We ran PBEsol on the crystal surface cut parallel to the (3 -1 1) plane of copper (Cu) [Fm-3m, No. 225] (off-cut from (100), not reconstructed) (remark: not checked against measurements) and found that its electron work function is 4.5 eV.
We ran rev-vdW-DF2 on the (1 0 1) surface plane of dinickel silicide (Ni2Si) [Pnma, No. 62] (outer planes as cut: Ni/Ni/Si/Ni at depths of 0.0/0.9/1.1/1.4 Å, axes: 5.0 × 3.7 × 7.0 Å) (remark: not checked against measurements) and found that its electron work function is 4.9 eV. As measured, Ni2Si (Pnma) has a work function of 4.9 eV.
When the (0 0 1) surface plane of molybdenum disilicide (MoSi2) [I4/mmm, No. 139] (outer planes as cut: Mo/Si/Si/Mo at depths of 0.0/1.3/2.6/3.9 Å, axes: 3.2 × 3.2 × 7.9 Å) is calculated with optB88-vdW//rev-vdW-DF2 (remark: not checked against measurements), the electron work function is 4.2 eV. Measurements on MoSi2 (I4/mmm) find a work function of 4.73 eV.
We ran RPBE on rescaled PBEsol geometries on the (3 0 1) surface plane of iridium (Ir) [Fm-3m, No. 225] (off-cut from (100), not reconstructed) (remark: not checked against measurements) and found that its electron work function is 5.0 eV. When Ir (fcc, Fm-3m) is measured, the work function is 5.27 eV.